formula	space group	case	functional	remark	result
hexagonal SrAgSn	P6$_3$/mmc	at the lattice parameters of BaAgSn	SOGGA	-	density of states within about 0.2 eV of the Fermi energy 0.911 states/eV per atom
HfZr3Ta4N4	I4mm	-	DFT-PBEsol	-	longitudinal wave velocity of the polycrystalline aggregate 5.546 km s⁻¹; polycrystalline transverse sound velocity 2.943 km s⁻¹; θ$_D$^el 405.5 K
orthorhombic B$_3$AlP$_3$As	Amm2	3 GPa	DFT-PBEsol	without LO-TO splitting	highest optical phonon frequency at Γ 702 cm⁻¹
In5AlP6	P3m1	-	PET-OMAD-S (machine-learned potential)	-	elastic stiffness c44 26.95 GPa; Poisson's ratio (Voigt–Reuss–Hill average) 0.296; empirically predicted hardness H$_V$ 4.714 GPa; longitudinal wave velocity of the polycrystalline aggregate 4.931 km s⁻¹; polycrystalline transverse sound velocity 2.652 km s⁻¹; θ$_D$^el 303.4 K